First-principles data

vdW-DF-cx run on MgZnSSe (space group P2/m) finished: density of electronic states g(E) within roughly 0.2 eV on either side of the Fermi level = 0.185 states/eV per atom
DFT (PBEsol) run on CuPt (space group Pmma) finished: density of electronic states g(E) within roughly 0.2 eV on either side of the Fermi level = 0.879 states/eV per atom
DFT (LDA) run on Hf4C3O (space group R-3m) finished: density of electronic states g(E) within roughly 0.2 eV on either side of the Fermi level = 0.285 states/eV per atom
DFT (PBEsol) run on Au (space group Cmcm) finished: density of electronic states g(E) within roughly 0.2 eV on either side of the Fermi level = 0.300 states/eV per atom, average vF = 12.42 10⁵ m/s, GH = 28.22 GPa, E_VRH = 80.27 GPa, Poisson's ratio (Hill) = 0.422, isotropic aggregate VP = 3.307 km s⁻¹; vs experiment: Au (Fm-3m): shear modulus = 27 GPa (approximate value), Poisson's ratio = 0.44 (293 K); Au (phase not stated): Young's modulus = 79 GPa (polycrystal, bonding wire, >99.99% purity), longitudinal speed of sound = 3.24 km/s (bulk (plate) velocity)
DFT (LDA) run on CoPd2PtNi4 (space group P4/mmm) finished: density of electronic states g(E) within roughly 0.2 eV on either side of the Fermi level = 1.424 states/eV per atom, spin polarization near the Fermi level = -64.72 %, highest spin magnetic moment among all atomic sites = 1.869 μ_B, local orbital moment on the most magnetic species = 0.096 μ_B
DFT (r2SCAN) run on CaZnBiSb (space group I4/mmm) finished: density of electronic states g(E) within roughly 0.2 eV on either side of the Fermi level = 0.119 states/eV per atom
hybrid DFT (HSE06) run on B5N2P2Sb (space group R3m) (remark: doubtful) finished: density of electronic states g(E) within roughly 0.2 eV on either side of the Fermi level = 0.117 states/eV per atom
DFT (PBEsol) run on WCu4 (space group R-3m), using the WPd4 cell parameters finished: density of electronic states g(E) within roughly 0.2 eV on either side of the Fermi level = 0.519 states/eV per atom, elastic stiffness coefficient c11 = 103.7 GPa, elastic stiffness coefficient c12 = 120.4 GPa, elastic stiffness coefficient c13 = 28.15 GPa, elastic stiffness coefficient c33 = 118.1 GPa, elastic stiffness coefficient c44 = 29.78 GPa